Simulation summary

corundum (Al₂O₃), rhodium substituting for aluminum, charge -2, spin 1, about C3 symmetry, nucleus: Al with 6 O at 1.78 to 2.00 Å, 3.59 Å from the atom with the most spin, mean of 3 alike by HSE (remark: the isotropic part lacks core polarization) -> ²⁷Al principal hyperfine constant Aii (smallest in magnitude) 0.66 MHz, intermediate-magnitude principal value of the ²⁷Al hyperfine tensor 1.15 MHz, principal ²⁷Al hyperfine coupling of largest magnitude 2.12 MHz
wurtzite AlN (P63mc), Ru on Al's site, charge 0, spin 1/2, about C1 symmetry, nucleus: Al with 4 N at 1.88 to 1.89 Å, 3.15 Å from the atom with the most spin by HSE (remark: the isotropic part lacks core polarization) -> ²⁷Al principal hyperfine constant Aii (smallest in magnitude) 14.4 MHz, intermediate-magnitude principal value of the ²⁷Al hyperfine tensor 14.9 MHz, principal ²⁷Al hyperfine coupling of largest magnitude 17.6 MHz